First-principles data

crystal, space group, case, functional, remark, result
atomic Si on the Si-terminated TaSi₂(10-12) surface, -, 1.53 nm² cell, RPBE//rev-vdW-DF2, not checked against measurements; the surface itself rearranges; at best metastable in rev-vdW-DF2, "mean formation energy per adsorbate (15.7 per nm², against SiH4(g) and H2(g)) 0.14 eV"
Mg at the Σ3 (112)[1-10] symmetric tilt grain boundary (coherent twin) in bcc Mo, -, 1.37 solute atoms per nm², PBEsol, the same calculation in r2SCAN missed its lab check; the solute's site lies off the boundary plane, segregation energy from its most stable site in bulk Mo (negative if bound) (most stable site) 0.02 eV
(102) twin grain boundary in MnP-structure NiSi, -, -, RPBE, not checked against measurements, grain boundary energy 0.547 J/m²
Mg-doped wurtzite ZnO with Mg on 50% of cation sites, -, "(0001) film at +3% biaxial strain, one quasi-random Zn24Mg24O48 cell, lowest unconstrained path found for polarization reversal in 48 formula units", r²SCAN+rVV10, -, volume per cation site (at the transition state) 21.45 Å³; c/a ratio (at the transition state) 1.324; theoretical band gap (at the transition state) 2.5 eV
gaseous Ir(PH3), -, name: (phosphine)iridium, ωB97M-V//ωB97X-D3(BJ), a ground state's spin is unsure, Ir 6s share of the extra electron's orbital in the relaxed anion 38 %; Ir 5d share of the extra electron's orbital in the relaxed anion 15 %; P 3s share of the extra electron's orbital in the relaxed anion 10 %; P 3p share of the extra electron's orbital in the relaxed anion 10 %; share of the extra electron's orbital in the relaxed anion that lies outside the free atoms' occupied shells 26 %; root-mean-square radius of the extra electron's orbital in the relaxed anion 2.6 Å
Ir4Si5, P21/m, "r2SCAN structure, axes b < a < c", r²SCAN + Boltzmann transport with a constant mean free path, this method missed its lab check; so anisotropic that a polycrystal's value can lie far from the mean, apparent carrier density from the size of the mean Hall coefficient at 295 K 1.51 ×10²² cm⁻³; Hall mobility at 295 K per nm of mean free path 1.42 cm²/(V s)
non-crystalline Al₂O₃ with 7.2 surface OH groups per square nanometer, -, "reaction PH2(tBu) → C4H10P* + H* (by P-H scission, with the H going to the surface's O; PH2(tBu) = (tert-butyl)phosphine), 1.11 nm² cell", HSE06-D3(BJ)//r²SCAN+rVV10, r2SCAN+rVV10 missed its lab check on barriers; a lower path may exist; one patch of a glass that a learned potential made; the slab has a lower form, activation barrier (from the adsorbed state) 1.77 eV; transition-state energy (relative to the separated reactants) 0.70 eV
the reaction SiFI3* → SiI3* + F* on Si-terminated NiSi2(111), -, -, harmonic transition-state theory on rev-vdW-DF2, "this method missed its lab check on barriers; the path may rise further; only an estimate, as no saddle converged", "log10 of the forward rate constant in s⁻¹ (200 °C) 9.1; log10 of the forward rate constant in s⁻¹ (300 °C) 9.7; log10 of the forward rate constant in s⁻¹ (400 °C) 10.1; log10 of the backward rate constant in s⁻¹ (300 °C, per site at unit coverages) -0.1; log10 of the reaction probability per collision from the gas (300 °C) -2.2"
"zinc-blende ZnS(110), with one H2S for each top Zn, a third of them split into SH and H", -, surface S atom (bonded to 3 Zn; accepting an H bond from S; 1.9 Å below the surface's top heavy atom; one of 4 alike), r²SCAN+rVV10, "the surface is metastable, as it has a lower form", shortest bond length S-Zn 2.26 Å; longest bond length S-Zn 2.30 Å; hydrogen-bond length from H to its acceptor (accepted from S) 2.38 Å
amorphous Si₄₄N₆₂H₂₆ (a model of SiN:H at 20 at.% H concentration), -, "one triplet O2 molecule, at one cell's bottleneck, in a ring of 9 Si and 9 N atoms, centred 1.79 Å from the nearest atom of the undisturbed glass, closest contact O to H 1.99 Å, at the transition state", r²SCAN+rVV10, "the glass is a bond-switching model; the search can miss sites where the gas takes an electron or reacts; for the intact gas, which may also react with the glass", harmonic wavenumber of the guest with the glass held still (highest mode) 1470 cm-1; harmonic wavenumber of the guest with the glass held still (2nd highest mode) 280 cm-1; harmonic wavenumber of the guest with the glass held still (3rd highest mode) 230 cm-1; harmonic wavenumber of the guest with the glass held still (4th highest mode) 190 cm-1; harmonic wavenumber of the guest with the glass held still (5th highest mode) 140 cm-1
hexagonal AlN, No. 186, "lattice N atom given an initial recoil energy, wurtzite structure, bonded to 4 Al, 192-atom cell at 0 K, kicked along [0.11 0.08 -0.19 -1], 10° from pointing at a bonded neighbour, on a line that passes 0.3 Å from the Al atom 1.9 Å ahead, one trajectory after a recoil of 51.4 eV", r²SCAN molecular dynamics, -, kinetic energy of the struck atom (at 294.3 fs) 0.23 eV
gas-phase dissociative electron attachment e⁻ + triaz → (CH3)2CHNN + NiPr⁻, -, "parent molecule: the neutral radical of the 1,3-diisopropyltriazenido ligand", ωB97M-V//ωB97X-D3(BJ), not checked against measurements, thermochemical threshold energy at 0 K 1.42 eV
gas-phase negative ion formation via e⁻ + AsOBr₃ → AsOBr₂⁻ + Br, -, -, PBE0-D3(BJ)//ωB97X-D3(BJ), not checked against measurements, thermochemical threshold energy at 0 K -1.89 eV
interstitial H at the metastable form of the Σ5 (310)[001] symmetric tilt grain boundary in θ-CuAl2, -, "most stable interstitial site, one solute atom per 0.91 nm²", r2SCAN, not checked against measurements; a lower structure may exist, segregation energy from an interstitial site in bulk CuAl2 (negative if bound) -0.27 eV
surface dissociation step CH₃CHCH* + * → CH₂CHCH* + H* on Al/Ni-terminated NiAl(110), -, -, harmonic transition-state theory on rev-vdW-DF2, this method missed its lab check on barriers, "log10 of the forward rate constant in s⁻¹ (200 °C) 0.2; log10 of the forward rate constant in s⁻¹ (300 °C) 2.3; log10 of the forward rate constant in s⁻¹ (400 °C) 3.9; log10 of the backward rate constant in s⁻¹ (300 °C, per site at unit coverages) 4.2"
interstitial C at the asymmetric 52.2° grain boundary (3 -4 0)/(2 -11 10) (Σ75) in fcc Cu, -, "site ranked 37 of 70 from the most stable by a learned potential, 1.04 solute atoms per nm²", RPBE, not checked against measurements; may depend on the cell's size, segregation energy from its most stable site in bulk Cu (negative if bound) -0.33 eV